compound & symmetry & case & method & remark & spin-summed Fermi surface area [Å⁻²] & average carrier speed at the Fermi level [×10⁵ m/s] & N(E_F) [states/(eV atom)] \\
\hline
L12 ScPd3 & Pm-3m & - & HSE06 & not checked against measurements & 20.4 & 8.28 & 0.258 \\
Cu₃Sn & P6₃/mmc & - & RPBE & not checked against measurements & 29.0 & 10.1 & 0.274 \\
D022 Al₃V & I4/mmm & D022 structure & RPBE & not checked against measurements & 4.02 & 2.43 & 0.249 \\
D022 TaNi₃ & - & - & TASK & not checked against measurements & 22.8 & 5.42 & 0.346 \\